Simulation summary

With DFT (r2SCAN), we obtain for LiZr<sub>2</sub>(AsO<sub>4</sub>)<sub>3</sub> (R-3c) a mean Bader charge on lithium atoms of 0.94 e, a mean Bader charge on zirconium atoms of 2.79 e, a mean Bader charge on arsenic atoms of 2.93 e and a mean Bader charge on oxygen atoms of -1.27 e.
With r2SCAN+U, we obtain for SrLaCrSnO<sub>6</sub> (Pc) a magnetic moment on the chromium atom of 2.43 Bohr magnetons.
Calculations on Ti<sub>2</sub>BiSb<sub>3</sub> (Fmm2) with DFT (r2SCAN) (remark: metallic, and in good metals electrons carry most of the heat) yield a bulk modulus divided by modulus of rigidity of 1.83, a longitudinal wave speed c<sub>L</sub> of 4.34 km s⁻¹, a shear wave velocity of 2.44 km s⁻¹, an average elastic wave velocity v<sub>m</sub> of 2.71 km s⁻¹, a T<sub>Debye</sub> of 287 K and a minimum lattice thermal conductivity of 0.65 W/(m·K).
Calculations on Y2Al3Si2 (C2/m) with DFT (r2SCAN) yield a closest Si–Si contact distance of 2.38 Å, a d<sub>NN</sub>(Al–Si) of 2.61 Å and a d<sub>NN</sub>(Y–Si) of 2.89 Å.
Calculations on RuOF<sub>2</sub> (P2<sub>1</sub>/c) with DFT (r2SCAN) yield an electron density-of-states effective mass of 6.2 m_0, a CB effective density of states at 300 K of 3.9e+20 cm^-3, an E(next same-spin CB) − E(lowest CB) of 0.03 eV, a m<sub>h</sub> of 6.3 m_0, a hole DOS effective mass of 8.3 m_0 and a N<sub>V</sub> (300 K) of 6e+20 cm^-3.
With DFT (r2SCAN), we obtain for FeTi<sub>4</sub>S<sub>8</sub> (C2/m) a volume dependence of the magnetic moment, ∂ln m/∂ln V of 1.56 and a bulk modulus B of 59.2 GPa.
Calculations on RbKNa2Te2 (P4mm) with r2SCAN+rVV10 yield a d<sub>NN</sub>(Na–Te) of 3.12 Å, a d<sub>NN</sub>(K–Te) of 3.58 Å and a d<sub>NN</sub>(Rb–Te) of 3.59 Å.
Calculations on CaMg4Pd (Pmma) with DFT (r2SCAN) yield an Im ε<sub>inter</sub> at ħω = 0.5 eV of 114, an Im ε<sub>inter</sub> at ħω = 0.75 eV of 54, an Im ε<sub>inter</sub> at ħω = 1 eV of 27, an Im ε<sub>inter</sub> at ħω = 1.25 eV of 15, an Im ε<sub>inter</sub> at ħω = 1.5 eV of 12 and an Im ε<sub>inter</sub> at ħω = 2 eV of 12.
Calculations on CrRh<sub>4</sub>AgGa<sub>2</sub> (P4/mmm) with DFT (r2SCAN) yield a zz component of the Cr electric-field-gradient tensor in its principal axis system of -0.13 ×10²¹ V/m², a chromium electric field gradient (EFG) asymmetry parameter of 0.00, a size of the Cr NMR quadrupolar coupling C<sub>Q</sub> of 0.484 MHz, a highest-frequency Cr NQR line of 0.242 MHz, a zz component of the Rh electric-field-gradient tensor in its principal axis system of -4.85 ×10²¹ V/m² and a rhodium electric field gradient (EFG) asymmetry parameter of 0.60.
With r2SCAN+rVV10, we obtain for InSn<sub>5</sub>Se<sub>6</sub> (C2/m) an Im ε<sub>inter</sub> at ħω = 3 eV of 18 and an Im ε<sub>inter</sub> at ħω = 5 eV of 4.7.
Calculations on CrRe<sub>2</sub>O<sub>8</sub> (C2/m) with r2SCAN+U+rVV10 shifted to the HSE06 gap yield a direct optical absorption onset E<sub>onset</sub> at 10 μm⁻¹ of 1.29 eV and a limiting efficiency of a 0.5-micrometre-thick solar cell based on the direct absorption spectrum of 25.8 %.
Calculations on Hf<sub>4</sub>Ir<sub>3</sub>Cu (I4/mmm) with DFT (r2SCAN) yield a bulk modulus of 172 GPa.
With DFT (r2SCAN), we obtain for La<sub>2</sub>SiO<sub>4</sub>(CN<sub>2</sub>) (P2<sub>1</sub>/c) a carbon 2p occupation number per atom of 1.9, a DOS-weighted average of E − E<sub>VBM</sub> over occupied C 2p states of -4.41 eV, an oxygen 2p occupation number per atom of 4.9, a DOS-weighted average of E − E<sub>VBM</sub> over occupied O 2p states of -2.95 eV, a nitrogen 2p occupation number per atom of 3.8 and a DOS-weighted average of E − E<sub>VBM</sub> over occupied N 2p states of -2.66 eV.
Calculations on Pu<sub>2</sub>AsI<sub>2</sub> (P-3m1) with r2SCAN+rVV10 yield a Pu spin moment magnitude (with SOC) of 4.82 Bohr magnetons and a total spin magnetization with SOC of 10.69 μB per formula unit.
Calculations on PaPuS<sub>3</sub> (Pnma) with DFT (r2SCAN) yield a protactinium 6d occupation number per atom of 2.5, a protactinium 5f occupation number per atom of 1.8, an occupied Pa 5f band center relative to the Fermi level of -1.52 eV, a plutonium 6d occupation number per atom of 2.0, a plutonium 5f occupation number per atom of 5.5 and an occupied Pu 5f band center relative to the Fermi level of -0.87 eV.
Calculations on AgMn<sub>2</sub>SnCl<sub>8</sub> (P2/m) with r2SCAN+U yield a d<sub>NN</sub>(Mn–Cl) of 2.49 Å, a d<sub>NN</sub>(Sn–Cl) of 2.61 Å and a d<sub>NN</sub>(Ag–Cl) of 2.71 Å.
Calculations on C<sub>12</sub>H<sub>24</sub>CdN<sub>10</sub>O<sub>10</sub> (P-1) with r2SCAN+rVV10 yield an energy above the ground-state hull of 164 meV/atom, an E<sub>coh</sub> of 4.47 eV/atom and a mass density of 1.94 g/cc.
With DFT (r2SCAN), we obtain for Pd<sub>9</sub>Au<sub>2</sub>Bi<sub>4</sub> (P-3m1) a mean Bader charge on palladium atoms of -0.20 e, a mean Bader charge on gold atoms of -0.36 e and a mean Bader charge on bismuth atoms of 0.64 e.
Calculations on SrCuW<sub>2</sub>O<sub>8</sub> (P-1) with DFT (r2SCAN) yield an E(VB) − E(VB−1) in the spin channel of the valence-band maximum of 0.22 eV.
Calculations on CsCr<sub>2</sub>Cl<sub>6</sub> (P-31m) with r2SCAN+U+rVV10 yield a mean Bader charge on cesium atoms of 0.90 e, a mean Bader charge on chromium atoms of 1.55 e and a mean Bader charge on chlorine atoms of -0.67 e.
Calculations on KCuP<sub>2</sub>Se<sub>5</sub> (P2<sub>1</sub>/c) with r2SCAN+rVV10 yield an electron effective mass of 1.60 m_0.
Calculations on Ta<sub>3</sub>WIr<sub>4</sub> (Pmmm) with DFT (r2SCAN) yield an electronic density of states N(E<sub>F</sub>) with SO coupling of 0.54 per eV per atom and an E<sub>coh</sub> (SOC) of 7.54 eV/atom.
With DFT (r2SCAN), we obtain for YAsO3 (R3m) a bulk modulus divided by modulus of rigidity of 3.42, a longitudinal wave speed c<sub>L</sub> of 5.05 km s⁻¹, a shear wave velocity of 2.32 km s⁻¹, an average elastic wave velocity v<sub>m</sub> of 2.61 km s⁻¹, a T<sub>Debye</sub> of 300 K and a minimum lattice thermal conductivity of 0.80 W/(m·K).
Calculations on Fe3Au2 (I4/mmm) with DFT (r2SCAN) yield a mean Bader charge on iron atoms of 0.29 e and a mean Bader charge on gold atoms of -0.43 e.
With r2SCAN+U shifted to the HSE06 gap, we obtain for iseite (Mn<sub>2</sub>Mo<sub>3</sub>O<sub>8</sub>) an index of refraction at 589 nm for light polarized perpendicular to the c-axis of 3.01 and a c-axis refractive index at 589 nm of 2.42.
Calculations on Heusler Cu<sub>2</sub>TiIn (Fm-3m) with DFT (r2SCAN) yield an Im ε<sub>inter</sub> at ħω = 3 eV of 12 and an Im ε<sub>inter</sub> at ħω = 5 eV of 11.
With DFT (r2SCAN), we obtain for SrYRh<sub>4</sub> (F-43m) an yttrium 4d occupation number per atom of 2.0, an occupied Y 4d band center relative to the Fermi level of -2.24 eV, a rhodium 4d occupation number per atom of 8.4 and an occupied Rh 4d band center relative to the Fermi level of -2.21 eV.
Calculations on Sc<sub>3</sub>SiN (P4/mbm) with DFT (r2SCAN) yield a volume per atom of 16.3 Å^3/atom.
With DFT (r2SCAN), we obtain for Sr<sub>4</sub>AgSn<sub>3</sub> (Pmm2) a PDOS(E<sub>F</sub>) of strontium 4d orbitals per eV per atom of Sr of 0.34, a PDOS(E<sub>F</sub>) of silver 4d orbitals per eV per atom of Ag of 0.048, a PDOS(E<sub>F</sub>) of tin 5s orbitals per eV per atom of Sn of 0.019 and a PDOS(E<sub>F</sub>) of tin 5p orbitals per eV per atom of Sn of 0.42.
With DFT (r2SCAN), we obtain for TaV<sub>2</sub>W<sub>3</sub> (P4/mmm) an electronic density of states N(E<sub>F</sub>) with SO coupling of 0.83 per eV per atom and an E<sub>coh</sub> (SOC) of 6.65 eV/atom.
With DFT (r2SCAN), we obtain for BaPt<sub>2</sub>Sb<sub>2</sub> (P2<sub>1</sub>/m) an electronic density of states N(E<sub>F</sub>) with SO coupling of 0.53 per eV per atom.
With r2SCAN+rVV10, we obtain for EuAg2GeSe4 (I222) a net magnetic moment μ of 0.00 μB per atom.